InGa5Sb6 in P1, neutral Ga-on-Sb antisite (site 3 of 6), 24-atom cell by hybrid DFT (HSE06) -> calculated energy gap between occupied and unoccupied states 0.000 eV
tetragonal mercury sulfide (HgS) in P4_2/mnm, neutral vacancy on the Hg sublattice, 32-atom supercell, Hg-rich conditions by DFT (r2SCAN) -> ΔEf 2.65 eV
NbW3S7Se in Cm, As substituting for S (site 4 of 7), 1 in 14 by r2SCAN+D3(BJ) -> substitutional energy 2.31 eV
Y2CuAl3 in Cm by DFT (r2SCAN) -> ΔEf -0.51 eV per atom
monoclinic Ga2SeTe2 (010) surface in Cc, film 10.5 angstroms in thickness by PET-MAD-S 1.6 (machine-learned potential) -> specific surface energy 0.50 J m-2
tetragonal LaCoGe in P4/nmm, neutral Ge self-interstitial, supercell size: 24 atoms, reference: pure elements by PET-OMat-S (machine-learned potential) -> ΔEf 1.60 eV
monoclinic germanium carbide (GeC) in P2/m, 2D sheet, 3-layer by HSE06+D3(BJ) -> calculated energy gap 0.40 eV
tetragonal Tl2CdGeSe4 (001) surface in I-42m, film 6.7 angstroms in thickness by PET-OMAD-S (machine-learned potential) -> specific surface energy 0.68 J m-2
monoclinic CaSb2F12 in C2, 2D sheet, 1 layer thick by HSE06+D3(BJ) -> calculated lowest direct bandgap 7.530 eV
monoclinic Mo2VSe5Te in Cm by BEEF-vdW -> magnetic moment 0.08 μB per atom
monoclinic Ca3Pt4Si2 in C2/m by hybrid DFT (HSE06) -> D(E) averaged from about 0.4 eV below to about 0.4 eV above EF 0.388 states/eV per atom
hexagonal Ta3Bi2S6 in P6_3/mcm, Fe incorporated on the Bi sublattice, site fraction 1/8 by DFT (r2SCAN) -> unit-cell edge length a 5.750 angstrom, unit-cell parameter c 16.92 angstrom, mean dopant–neighbour distance over the 2 closest atoms 2.272 angstrom, relative variation of the volume per atom -2.814 %
tetragonal PdIn2 in I4/mcm, neutral Pd self-interstitial, 24-atom host supercell by optB88-vdW -> D(E) averaged from about 0.4 eV below to about 0.4 eV above EF 0.409 states/eV per atom
orthorhombic tellurium (Te) in P2_12_12_1, substitutional Bi (site 2 of 4), site fraction 1/32 by DFT (r2SCAN) -> substitutional energy 0.37 eV
orthorhombic dicalcium cuprate (Ca2CuO3) in Immm, Zn incorporated on the Cu sublattice, site fraction 1/5 by DFT (r2SCAN) -> unit-cell edge length a 3.243 angstrom, b 3.794 angstrom, unit-cell parameter c 12.17 angstrom, mean dopant–neighbour distance over the 4 closest atoms 1.957 angstrom, relative variation of the volume per atom 0.669 %
tetragonal Zr2NbAu (110) surface in P4/mmm, film 9.7 angstroms in thickness by HSE03 (remark: doubtful: it includes the strain energy of another functional's geometry) -> specific surface energy 1.76 J m-2
rhombohedral cesium hexafluoroiodate(V) (CsIF6) in R-3 by PET-MAD-S 1.6 (machine-learned potential) (remark: without LO-TO splitting) -> highest Γ-point phonon frequency 569 cm-1
orthorhombic LaZnAl (100) surface in Imm2, film 6.9 angstroms in thickness by WC -> D(E) averaged from about 0.2 eV below to about 0.2 eV above EF 0.838 states/eV per atom
triclinic CaGe2O5, As incorporated on the O sublattice (site 1 of 5), site fraction 1/20 by hybrid DFT (HSE06) -> calculated largest Eg near the Fermi energy 1.759 eV, calculated energy gap between occupied and unoccupied states 1.759 eV, net magnetic moment of the simulation cell (spin only) 1 μ_B, largest on-site spin moment 0.367 μ_B
cubic V6IrAl in Pm-3, neutral vanadium on the Ir site, supercell size: 32 atoms, reference: pure elements by DFT (LDA) (remark: doubtful: it includes the strain energy of another functional's geometry) -> ΔEf 2.01 eV
monoclinic Ca2FeIrO6 in C2/m by hybrid DFT (HSE06) (remark: not the ground state) -> D(E) averaged from about 0.4 eV below to about 0.4 eV above EF 0.045 states/eV per atom, spin polarization ratio near the Fermi energy -42.01 %, largest on-site spin moment 4.113 μ_B
tetragonal LaRhGa (100) surface in P4/nmm, film 4.3 angstroms in thickness by r2SCAN+D3(BJ)+SOC -> E_vac − EF 3.33 eV
MgSnZn2O4 in Cm, neutral Zn-on-Sn antisite, 32-atom cell by r2SCAN+D3(BJ) -> calculated largest Eg near the Fermi energy 1.727 eV, calculated energy gap between occupied and unoccupied states 1.727 eV
monoclinic NbW4S8Se2 in Cm, 2D sheet, 1 layer thick by r2SCAN+rVV10 -> mean NN distance 2.423 angstrom, z_max − z_min of the atomic positions 3.472 angstrom, unit-cell edge length a 3.236 angstrom, b 28.03 angstrom